Simulation summary

Calculations on FeTaF₆ (space group P4₂/mcm) with DFT (r2SCAN) yield a maximum local spin moment of 3.620 μB.
With rev-vdW-DF2, we obtain for MnI₂ (space group C2/m) (uniaxial strain ε = +2.4% along [010]) a maximum local spin moment of 4.303 μB, an elastic strain energy of 2.365 meV per atom and a uniaxial stress (tension positive) of 0.958 GPa. In experiments on unstrained MnI2 (trigonal, P-3m1), the ordered moment is 4.6 μB (for Mn, 1.3 K).